First-principles data

Compound	Symmetry	Case	Theory	Formation energy [eV/atom]	experiment
La5SiTe4	I4/m	-	r2SCAN+rVV10	-1.69	-
orthorhombic ordered Ga0.2Al0.8As	Cmc2_1	-	r2SCAN+rVV10	-0.57	-
trigonal BAs3N	P312	-	DFT-r2SCAN	-0.49	-
trigonal V2Ga2In2O11	P321	-	r2SCAN+rVV10	-2.15	-
Zr16Al4C13S7	P3m1	-	DFT-r2SCAN	-1.20	-
lammerite (copper(II) orthoarsenate)	P2_1/c	-	DFT-r2SCAN	-1.08	formation enthalpy = -1522.6 kJ/mol (298 K)
Ti5Sn2N4	P-6m2	-	DFT-r2SCAN	-1.40	-
cubic TaGaPbBaO6	F-43m	-	DFT-r2SCAN	-2.56	-
triclinic Cu6Ge5O17BF	P1	-	r2SCAN+U	-1.50	-
triclinic Co2Ni2SrO8	P-1	treated as non-magnetic	r2SCAN+U	-1.37	-
monoclinic Ni15Mg8CuO24	Cm	-	DFT-HSE06	-1.89	-
triclinic Zn9InC10N20	P1	treated as non-magnetic	DFT-r2SCAN	-0.11	-
K3AgMg4(PO4)4·4H2O	P1	-	DFT-r2SCAN	-2.14	-
triclinic Cr4O11As2	P-1	-	DFT-r2SCAN	-1.93	-
triclinic CaFe2WSbP6O24	P1	-	r2SCAN+U	-2.37	-
hexagonal ReAuN2	P6_3/mmc	-	DFT-PBEsol	-0.09	-
orthorhombic MgCaBa3Si2N6	Fdd2	-	DFT-r2SCAN	-1.18	-
orthorhombic ordered In1.5Ga0.5O3	Pna2_1	-	DFT-r2SCAN	-1.87	-
orthorhombic HgAgPd4Y	Cmmm	-	DFT-r2SCAN	-0.55	-
cubic Pd12Ta	Im-3	-	DFT-r2SCAN	-0.13	-
trigonal LaCsSi2Te2O12	P-3	-	r2SCAN+rVV10	-2.26	-
Zr8V7Ge8	P-4m2	-	DFT-r2SCAN	-0.68	-
orthorhombic NiZrMg2	Cmcm	-	DFT-r2SCAN	-0.23	-
In2TiO5	Pnma	-	DFT-r2SCAN	-2.40	-
rhombohedral MoCa3O6	R-3c	-	DFT-r2SCAN	-2.89	-
tetragonal Cs10As2S3	P4/mmm	-	HSE06+D3	-0.81	-
tetragonal Ta3Sr2Fr2O10	I4/mmm	-	r2SCAN+rVV10	-3.06	-
triclinic FeMnH4	P1	-	DFT-r2SCAN	-0.03	-
RbTaN2	Pna21	-	DFT-r2SCAN	-1.11	-
triclinic Hf15BaO31	P1	-	DFT-r2SCAN	-3.69	-
rhombohedral Pt4Si	R-3m	-	DFT-r2SCAN	-0.35	-
type-VIII clathrate elemental tin	-	-	r2SCAN+rVV10	0.10	Sn (grey, Fd-3m): formation enthalpy = -2.09 kJ/mol (298 K, relative to white Sn)